| formula | symmetry | method | formation enthalpy [eV/atom] |
|---|---|---|---|
| Ag2GaSbTe4 | Fmm2 | r2SCAN+rVV10 | -0.11 |
| Tl2NpGeS4 | No. 10 | r2SCAN+rVV10 | -0.92 |